{"formula": "t-Hf0.5Zr0.5O2:Ba (P42/nmc) with 3.12% Ba on the cation sublattice and 1.56% charge-compensating V_O on the O sublattice", "case": "polar-phase (001) in-plane lattice, ε_∥ = -2%, this phase in its lowest-energy epitaxial orientation, single quasirandom Zr16Hf15BaO63 supercell", "xc": "r²SCAN+rVV10", "remark": "the tetragonal cell is distorted, and is tetragonal only on average", "O effective coordination number": 3.4, "mean bond distance of O to its bonded neighbours [angstrom]": 2.137}
{"formula": "Al,Sc-codoped t-ZrO2 (P42/nmc) with 6.25% Al and 6.25% Sc on the cation sublattice and 3.12% of O sites vacant for charge compensation", "case": "cell and ions relaxed to zero stress, single Zr28Al2Sc2O62 SQS cell", "xc": "r²SCAN+rVV10", "remark": "the tetragonal cell is distorted, and is tetragonal only on average", "O effective coordination number": 3.2, "mean bond distance of O to its bonded neighbours [angstrom]": 2.115}
{"formula": "t-Hf0.5Zr0.5O2:Zn (P42/nmc) with 6.25% Zn on the cation sublattice and 3.12% charge-compensating V_O on the O sublattice", "case": "cell and ions relaxed to zero stress, single Hf15Zr15Zn2O62 SQS cell", "xc": "r²SCAN+rVV10", "O effective coordination number": 3.4, "mean bond distance of O to its bonded neighbours [angstrom]": 2.138}
{"formula": "Hf0.5Zr0.5O2 in the tetragonal P42/nmc structure with Nb replacing 12.5% of the cations and N replacing 6.25% of the anions", "case": "cell and ions relaxed to zero stress, single Hf14Zr14Nb4O60N4 SQS cell", "xc": "r²SCAN+rVV10", "O effective coordination number": 3.1, "mean bond distance of O to its bonded neighbours [angstrom]": 2.122, "N effective coordination number": 2.5, "mean bond distance of N to its bonded neighbours [angstrom]": 2.011}
{"formula": "t-Hf0.5Zr0.5O2:Y (P42/nmc) with 12.5% Y on the cation sublattice and 3.12% charge-compensating V_O on the O sublattice", "case": "polar-phase (111) in-plane lattice, ε_∥ = -2%, this phase in its lowest-energy epitaxial orientation, single quasirandom Hf14Zr14Y4O62 supercell", "xc": "r²SCAN+rVV10", "O effective coordination number": 3.5, "mean bond distance of O to its bonded neighbours [angstrom]": 2.161}
{"formula": "Ti-substituted Hf0.5Zr0.5O2 (monoclinic, P21/c) with a Ti cation fraction of 12.5%", "case": "polar-phase (001) in-plane lattice, ε_∥ = 0%, this phase in its lowest-energy epitaxial orientation, single quasirandom Hf14Zr14Ti4O64 supercell", "xc": "r²SCAN+rVV10", "O effective coordination number": 3.4, "mean bond distance of O to its bonded neighbours [angstrom]": 2.115}
{"formula": "Hf0.5Zr0.5O2 (Pca2₁) doped with Ge at 6.25% of the cation sublattice", "case": "polar-phase (001) in-plane lattice, ε_∥ = +1%, this phase in its lowest-energy epitaxial orientation, single quasirandom Hf15Zr15Ge2O64 supercell", "xc": "r²SCAN+rVV10", "O effective coordination number": 3.2, "mean bond distance of O to its bonded neighbours [angstrom]": 2.111}
{"formula": "Y,Nb co-doped antipolar orthorhombic Pbca ZrO2 with 6.25% Y and 6.25% Nb on the cation sites", "case": "polar-phase (001) in-plane lattice, ε_∥ = 0%, this phase in its lowest-energy epitaxial orientation, single quasirandom Zr28Y2Nb2O64 supercell", "xc": "r²SCAN+rVV10", "O effective coordination number": 3.4, "mean bond distance of O to its bonded neighbours [angstrom]": 2.143}